Q: What does HSE06 ΔSCF on r²SCAN geometries give for a Zn atom (neighbours O at 1.96, 2.02 and 2.03 Å; H at 1.61 Å; nearest metal Zn at 2.65 Å; 1.61 Å from the defect) at an O vacancy with one H 2.1 Å away (charge -1; as H on metal; the missing O was bonded to 2 In, 1 Ga and 1 Zn; the metals nearest to the vacant site are In at 1.3 Å, In at 2.1 Å, Ga at 2.3 Å, Zn at 2.7 Å and Ga at 3.4 Å) in amorphous InGaZnO4 (cooled at 3 K/ps) (remark: not checked against measurements; a learned potential made the glass; metals trap two of the electrons, and in HSE06 such forms are almost never as stable as charge +1; without the cell's charged background, about 0.2 eV higher per unit of positive charge)?
A: The XPS chemical shift ΔE_b of the Zn 2p level relative to its mean in the defect-free film is 0.24 eV.

Task: estimate the PBEsol ΔSCF on HSE06 geometries result for a Zn atom (bonded to 3 O at 1.90 to 2.04 Å and 1 N at 2.01 Å; bonded to the added N; 1.3 Å into the amorphous In3GaZn2O8 from the interface) at an O vacancy with added NH (charge +2; 0.4 Å into the amorphous In3GaZn2O8 from the interface) in a stack of non-crystalline HfO₂ layer over a non-crystalline In₃GaZn₂O₈ underlayer (remark: atoms' shifts narrowly missed their lab check; one small model of the interface; includes a wider rearrangement of the stack; the passivant doesn't stay bonded at the defect; a lower structure may be missing).
Answer: E_B − ⟨E_B⟩ for Zn 2p (average taken inside the amorphous In₃GaZn₂O₈ without the defect) 0.03 eV, initial-state (IS) core-level shift ΔE_IS of Zn 2p, with the mean binding energy inside the defect-free amorphous In₃GaZn₂O₈ taken as zero 0.28 eV and core-hole relaxation contribution to the Zn 2p chemical shift vs. the defect-free a-In₃GaZn₂O₈ interior average -0.25 eV